| Crystal | Space group | System | Functional | Remark | Result |
|---|---|---|---|---|---|
| tetragonal YZn₂Ge | No. 123 | +2.4% biaxial strain in the (001) plane, other dimensions held | SCAN+rVV10 | - | D(E) averaged from about 0.2 eV below to about 0.2 eV above EF 0.278 states/eV per atom; mean Fermi speed 9.542 10⁵ m/s; strain energy Es 11.94 meV per atom; mean in-plane normal stress in the tension-positive convention 4.808 GPa |
| trigonal TiNi₂Al₃ | No. 164 | on the lattice of CoNi2Al3 | WC | - | D(E) averaged from about 0.2 eV below to about 0.2 eV above EF 0.485 states/eV per atom |
| Hg4MgS5 | R-3m | - | HSE06 hybrid DFT | doubtful | D(E) averaged from about 0.2 eV below to about 0.2 eV above EF 0.244 states/eV per atom |
| monoclinic WTiSi₂ | No. 11 | - | HSE12s | - | D(E) averaged from about 0.2 eV below to about 0.2 eV above EF 0.248 states/eV per atom |